First-principles data

P interstitial migration in Ir1 O2 (P4_2/mnm) (P at the maximum of the energy profile for [001] diffusion, with 4 O and 4 Ir as neighbors) was studied in r2SCAN, where its d_min(P-O) equals 2.14 Å, its d_min(P-Ir) equals 2.43 Å and its shortest distance from P to any O site of the undistorted host lattice equals 1.82 Å.